Simulation summary

zinc-blende gallium(III) arsenide, substitutional beryllium impurity at the gallium site neighboring hydrogen at an interstitial site, charge 0, atom: Be with 3 As at 2.22 to 2.23 Å, part of the defect / HSE06 ΔSCF on r²SCAN geometries (remark: such values missed their lab check, which had only other elements; one k-point can split like atoms by about 0.3 eV) / Be 1s XPS chemical shift vs. Be on the Ga site (q = -1): 0.71 eV
InAl3As4 (indium aluminum arsenide) (P-43m), tungsten at an interstitial site, an ordered alloy / r²SCAN with HSE06 band edges (remark: a lower state may be missing; spin-orbit coupling matters here, and is left out; less sure for a partly filled d or f shell; a charge may not be stable; an unsure finite-size correction) / charge-state transition level (+3/+2) referenced to the VBM: 0.13 eV / charge-state transition level (+3/+2) under the CBM: 2.02 eV
rutile germania, substitutional aluminum impurity at the germanium site neighboring a substitutional gallium impurity at the germanium site, charge 0, spin 1, about Cs symmetry, nucleus: Ge with 6 O at 1.83 to 1.95 Å, 1.95 Å from the atom with the most spin / DFT-HSE06 / ⁷³Ge quadrupolar coupling constant: 21.2 MHz / quadrupole asymmetry parameter: 0.29 / ∫(ρ↑ − ρ↓) dV over the atom's Voronoi cell: -0.008 electrons / l = 0 projected spin population in the atom's PAW sphere: -0.003 electrons / integrated p spin density inside the atomic PAW sphere: -0.008 electrons / Nd↑ − Nd↓ in the atom's PAW sphere: -0.002 electrons
gallium zinc oxide (amorphous, 1 Ga per 2 Zn), Zn atom (bonded to 4 O; 3.94 Å from the defect) at an O vacancy (charge 0; the missing O was bonded to 3 Ga and 1 Zn; nearest metals Ga at 1.6 Å, Ga at 1.7 Å, Ga at 2.1 Å, Zn at 2.4 Å and Ga at 3.1 Å) / LAK on r²SCAN geometries (remark: such values missed their lab check; a learned potential made the glass) / C_Q(⁶⁷Zn): 23.6 MHz
2H-aluminum nitride, substitutional calcium impurity at the aluminum site neighboring a substitutional lithium impurity at the aluminum site, in its lowest form at each charge / DFT-HSE06 (remark: the pair may not be bound; not checked against measurements) / relaxation volume (charge state -3, electron reservoir at the VBM): 16.2 Å^3 / relaxation volume (charge state -3, electron reservoir at the CBM): -4.7 Å^3 / slope of defect formation energy vs. (001) biaxial tensile strain, charge state -3, Fermi level at VBM: -742 meV/% / strain derivative of the defect formation energy for uniaxial stress along [100] (tensile strain positive), charge state -3, EF at the VBM, minimum over defect orientations: -265 meV/% / upper limit over orientations of the formation energy vs. tensile strain slope, uniaxial stress along [100], charge -3, Fermi energy at the valence band edge: -262 meV/%
monoclinic ZrO2 (P21/c), Pd on Zr's site, net spin 1 μB at charge -3 and 0 μB at charge -4 / DFT-r2SCAN (remark: it has rearranged away from the named sites; a lower electronic state was found; such energies were too low in their lab check) / vertical photoionization energy for electron emission from charge state -4: 2.20 eV
SiO2 on Si0.75Ge0.25(001) coherently strained to Si, Si dangling bond (backed by two Si and one Ge, a centre of the Pb family) near the interface, 0.9 Å into the Si0.75Ge0.25 from interface 1, total charge 0, reaction: Si-F + H2O → Si-OH + HF / HISS + transition-state theory with a kT/h prefactor (remark: one path at one site in one model; not checked against measurements) / log10 of the backward rate constant in s⁻¹, including ZPE correction, at 125 °C: 0.5 / log10 of the backward rate constant in s⁻¹, including ZPE correction, at 400 °C: 5.8
reaction [TaO(OH)4(H2O)]⁻(aq) + C7H6O3(aq) ⇌ [TaO(C7H4O3)(OH)2(H2O)]⁻(aq) + 2 H2O, ligand, in any protonation state: salicylate / LC-ωPBE-D3(BJ)/SMD//B3LYP-D4 with no outer waters (remark: not checked against measurements, and ωB97M-V/SMD's mean absolute error on binding constants is 9.3 log units) / log K at 25 °C: 10.6
borosilicate glass (BSG) with 4 B atoms per 15 Si atoms (Si30B8O72 cell), reaction Si-O + H2 → Si-H + H-O of one molecule with one Si-O bond, at one 1.62 Å bond picked as typical, with the attacked Si bonded to 4 O, and the leaving O to 2 Si at an angle of 136° to the bond / rev-vdW-DF2 on r²SCAN+rVV10 geometries (remark: the same calculation in r2SCAN+rVV10 missed its lab check on reaction energies; the glass is a bond-switching model) / ΔEr with respect to the isolated gas molecule and the empty glass host (exothermic if < 0): 1.31 eV
Al(CH3CH(CH2)CH3)2(iPr-amd) adsorbed on Al/Cu-terminated η2-CuAl(001) (axes b < c < a), iPr-amd: N,N'-diisopropylacetamidinate / rev-vdW-DF2 (remark: this method missed its lab check on binding energies; some starts fell apart, so it may be short-lived) / harmonic Gibbs free energy of adsorption at 10 Pa and 200 °C: 0.38 eV / harmonic Gibbs free energy of adsorption at 10 Pa and 300 °C: 0.75 eV / harmonic Gibbs free energy of adsorption at 10 Pa and 400 °C: 1.11 eV
hexagonal gallium(III) nitride, substitutional germanium impurity at the gallium site neighboring a substitutional lithium impurity at the gallium site, in its lowest form at each charge / DD-r²SCAN (remark: not checked against measurements) / min eig(Pij), elastic dipole tensor, q = -1, EF − E_VBM = 0 (positive for expansion): -1.4 eV / P2 (principal elastic dipole components ordered P1 ≤ P2 ≤ P3, positive = expansive), q = -1, EF = E_VBM: -1.1 eV / elastic dipole tensor, max. principal value (q = -1, EF at VBM, > 0 for expansion): 1.0 eV
protonolysis reaction TiBr3I(g) + HI(g) → TiBr2I2(g) + HBr(g) / r²SCAN-D4//ωB97X-D3(BJ) (remark: the same calculation in ωB97M-V missed its lab check on transition metals' reaction enthalpies) / heat of reaction ΔH at 298 K: 11.1 kJ/mol
regular Si-Si bond with added H and OH near the interface of Si4O5N2 on Si(001), 0.1 Å into the amorphous Si4O5N2 from interface 2 / DFT-r2SCAN (remark: one site in one model; one charge is only metastable; a lower structure may be missing; its depth differs with its charge; the same calculation in HSE06 missed its lab check) / +2/+1 trap level above the silicon valence band edge: -0.14 eV / +2/0 trap level above the silicon valence band edge: -0.62 eV / +1/0 trap level above the silicon valence band edge: -1.10 eV
tantalum diboride (TaB2) (P6/mmm), oxygen trapped by the boron vacancy, O next to 1 B, including the vacancy's formation, O taken from O2 gas, removed B referred to the pure element / DFT-r2SCAN (remark: not checked against measurements; the real crystal is probably full of vacancies, unlike this ideal one) / E_sol (no ZPE): 0.34 eV / E_sol (with ZPE): 0.39 eV
protonolysis reaction RuO(NH2)F3(g) + NH3(g) → RuO(NH2)2F2(g) + HF(g) / r²SCAN-D4//ωB97X-D3(BJ) (remark: the same calculation in ωB97M-V missed its lab check on activation energies; the saddle lies below the separated products) / activation enthalpy ΔH‡ at 298 K for the singlet pathway from isolated reactants: -32.6 kJ/mol
indium zinc oxide (amorphous, 2 In per 1 Zn), In atom (bonded to 5 O; to 6 O without the defect; 2.31 Å from the defect) at an O vacancy (charge +2; the missing O was bonded to 3 In and 1 Zn; nearest metals In at 2.3 Å, In at 2.5 Å, In at 2.6 Å, In at 2.8 Å and Zn at 2.9 Å) / LAK on r²SCAN geometries (remark: such values missed their lab check, which had only other elements; a learned potential made the glass; includes a lasting rearrangement of the glass) / ¹¹⁵In NQCC (C_Q): -147 MHz
*CHNHC → *CHNC + *H on the Co/Si-terminated CoSi2(110) facet / harmonic transition-state theory on optB88-vdW//rev-vdW-DF2 (remark: the same calculation in rev-vdW-DF2 missed its lab check on barriers) / log₁₀ of the forward rate constant kf (s⁻¹) at 200 °C: 7.8 / log₁₀ of the forward rate constant kf (s⁻¹) at 300 °C: 8.8 / log₁₀ of the forward rate constant kf (s⁻¹) at 400 °C: 9.5 / lg(k_rev/s⁻¹) at 300 °C, site-normalised, unit coverages: 9.8
fluorinated monoclinic HfO2(001), with 7.6 bridging F per nm², surface O atom (bonded to 2 Hf, and to Cl of the adsorbate; 0.2 Å below the adsorbate-free surface's top heavy atom) beside reacted ClF3 (split into ClF2 (on O) and F (on Hf)), coverage 0.95 per nm² / r²SCAN on r²SCAN+rVV10 geometries (remark: one of several forms of this termination; the surface is metastable, as it has a lower form; other products may be lower) / net Bader charge of the oxygen atom in the ground state: -1.03 e / QTAIM charge of O in the presence of the core hole, including the hole's charge: -0.67 e
gas-phase protolysis WH2Cp2 + H2O2 → WH(OOH)Cp2 + H2 / ωB97M-V//ωB97X-D3(BJ) / Eckart transmission coefficient for the highest-energy transition state at 100 °C: 1.7 / Eckart transmission coefficient for the highest-energy transition state at 200 °C: 1.4 / Eckart transmission coefficient for the highest-energy transition state at 300 °C: 1.2 / Eckart transmission coefficient for the highest-energy transition state at 400 °C: 1.2
amorphous phase of InGaZnO4 (3 K/ps quench), O atom (neighbours Ga at 1.82 Å (which has 4 O), Zn at 1.92 Å (4 O), In at 2.10 Å (4 O); 2.59 Å from the defect) at an O vacancy with one H 2.1 Å away (charge -1; as H on metal; the missing O was bonded to 2 In, 1 Ga and 1 Zn; the metals nearest to the vacant site are In at 1.3 Å, In at 2.1 Å, Ga at 2.3 Å, Zn at 2.7 Å and Ga at 3.4 Å) / LAK on r²SCAN geometries (remark: such values missed their lab check; a learned potential made the glass; metals trap two of the electrons, and in HSE06 such forms are almost never as stable as charge +1) / ¹⁷O quadrupole coupling constant (C_Q): 4.44 MHz / η (EFG): 0.57
aqueous protolytic equilibrium [ScCl(H2O)5]²⁺ ⇄ [ScCl(OH)(H2O)4]⁺ + H⁺ / PBE0-D3(BJ)/SMD//B3LYP-D4 with 12 explicit outer waters (remark: the same calculation in ωB97M-V/SMD missed its lab check; the method's mean absolute error on like measurements is 2.2 log units) / pK_a at 25 °C: 1.7
HZO (HfZrO4) (Pc), substitutional lanthanum impurity at the hafnium site neighboring a substitutional tungsten impurity at the hafnium site, polar orthorhombic phase, Hf and Zr in alternate (001) planes, charge -2, spin 3/2, about C1 symmetry, nucleus: O with 2 Zr at 2.06 to 2.19 Å, 1 W at 2.16 Å and 1 La at 2.47 Å, 2.16 Å from the atom with the most spin / DFT-HSE06 / ¹⁷O Fermi contact term: -3.71 MHz / axial component of the ¹⁷O hyperfine tensor, (A∥ − A_iso)/2: 1.46 MHz / ¹⁷O quadrupolar coupling constant CQ: -1.38 MHz / quadrupole asymmetry parameter: 0.44 / ∫(ρ↑ − ρ↓) dV over the atom's Voronoi cell: 0.082 electrons / l = 0 projected spin population in the atom's PAW sphere: 0.001 electrons
YAG (yttrium aluminum garnet) (Ia-3d), palladium at an interstitial site / DD-RSH-CAM (remark: a lower state may be missing; a further charge may be stable; the carriers may be the host's own; a charge may not be stable; this method missed its lab check) / highest thermodynamically stable charge state: 4 e
O vacancy with added 2 F near the interface of SiO2 on the polar faces of 4H-SiC (model 3), 0.8 Å into the amorphous SiO2 from interface 1, the Si face, (0001), of 4H-SiC against SiO2 / HISS (remark: one site in one model; shallow levels aren't counted) / charge state stable throughout the bandgap of 4H-SiC: 0.00 e